Pt3Pb2Se2 (Cmcm) | DFT (r2SCAN) | ⟨q_Bader⟩(Pt): -0.39 e | ⟨q_Bader⟩(Pb): 0.83 e | ⟨q_Bader⟩(Se): -0.25 e
Sc5TiCu6 (Immm) | DFT (r2SCAN) | ⟨q_Bader⟩(Sc): 1.49 e | ⟨q_Bader⟩(Ti): 1.29 e | ⟨q_Bader⟩(Cu): -1.46 e